Computed values

Within r²SCAN+U, Ta2MoO6 (tantalum molybdenum oxide) (P4_2/mnm, No. 136) is found to have a Mo quadrupolar coupling constant CQ (absolute value) of 4.70 MHz and a frequency of the uppermost Mo NQR line of 1.40 MHz.
TlAgVI6 (thallium silver vanadium iodide) (C2, No. 5) was studied in r²SCAN+U+rVV10, where its V quadrupolar coupling constant CQ (absolute value) equals 9.20 MHz and its frequency of the uppermost V NQR line equals 1.97 MHz.
Within DFT (r2SCAN), intermetallic Sr2Pt2Ga (Immm, No. 71) is found to have a Ga quadrupolar coupling constant CQ (absolute value) of 35.7 MHz and a frequency of the uppermost Ga NQR line of 18.3 MHz.
Within DFT (r2SCAN), CaMgAgGa2 (I-4m2) is found to have a Ga quadrupolar coupling constant CQ (absolute value) of 18.1 MHz and a frequency of the uppermost Ga NQR line of 9.46 MHz.
intermetallic BaNi2Al3 (Cmcm, No. 63) was studied in DFT (r2SCAN), where its Ni quadrupolar coupling constant CQ (absolute value) equals 8.04 MHz and its frequency of the uppermost Ni NQR line equals 4.31 MHz.
Within r²SCAN+U, NiCoRhO4 (nickel cobalt rhodium oxide) (P4_122, No. 91) is found to have a Co quadrupolar coupling constant CQ (absolute value) of 7.31 MHz, a frequency of the uppermost Co NQR line of 1.56 MHz, a Vzz at the Rh nucleus of -9.44 ×10²¹ V/m² and a quadrupole asymmetry parameter for rhodium of 0.54.
Within DFT (r2SCAN), SrTcO3 (strontium technetium oxide) (Imma, No. 74) is found to have a Tc quadrupolar coupling constant CQ (absolute value) of 1.67 MHz and a frequency of the uppermost Tc NQR line of 0.277 MHz.
K2NaCrBr6 (potassium sodium chromium bromide) (P2_1/c, No. 14) was studied in r²SCAN+U+rVV10, where its Na quadrupolar coupling constant CQ (absolute value) equals 0.257 MHz, its frequency of the uppermost Na NQR line equals 0.140 MHz, its Vzz at the Cr nucleus equals 0.34 ×10²¹ V/m², its quadrupole asymmetry parameter for chromium equals 0.73, its Cr quadrupolar coupling constant CQ (absolute value) equals 1.22 MHz and its frequency of the uppermost Cr NQR line equals 0.665 MHz.
Within DFT (r2SCAN), Sr2Pd6CuGe (strontium palladium copper germanide) (C2/m, No. 12) is found to have a Cu quadrupolar coupling constant CQ (absolute value) of 22.3 MHz, a frequency of the uppermost Cu NQR line of 11.3 MHz, a Vzz at the Ge nucleus of -12.2 ×10²¹ V/m², a quadrupole asymmetry parameter for germanium of 0.03, a Ge quadrupolar coupling constant CQ (absolute value) of 57.9 MHz and a frequency of the uppermost Ge NQR line of 9.65 MHz.
Ta2ZnC (tantalum zinc carbide) (P6_3/mmc, No. 194) was studied in DFT (r2SCAN), where its Zn quadrupolar coupling constant CQ (absolute value) equals 24.3 MHz, its frequency of the uppermost Zn NQR line equals 7.29 MHz, its Vzz at the C nucleus equals 0.24 ×10²¹ V/m² and its quadrupole asymmetry parameter for carbon equals 0.00.
Zr2TiInC (zirconium titanium indium carbide) (P4/mmm, No. 123) was studied in DFT (r2SCAN), where its Ti quadrupolar coupling constant CQ (absolute value) equals 76.0 MHz, its frequency of the uppermost Ti NQR line equals 16.3 MHz, its Vzz at the In nucleus equals -3.30 ×10²¹ V/m², its quadrupole asymmetry parameter for indium equals 0.00, its In quadrupolar coupling constant CQ (absolute value) equals 61.7 MHz and its frequency of the uppermost In NQR line equals 10.3 MHz.
B3F12Mg (P6_3/m, No. 176) was studied in r²SCAN+rVV10, where its B quadrupolar coupling constant CQ (absolute value) equals 0.433 MHz and its frequency of the uppermost B NQR line equals 0.241 MHz.